DFT results

At the r2SCAN+rVV10 level, titanium(III) oxyfluoride (space group P2_1/m) shows a calculated density of 4.07 g cm⁻³, an energy relative to competing phases of 94 meV atom⁻¹ and a cohesive energy of 6.22 eV per atom. In experiments on TiOF (rutile, P42/mnm), the density is 4.22 g/cm³ (X-ray density, X-ray cell).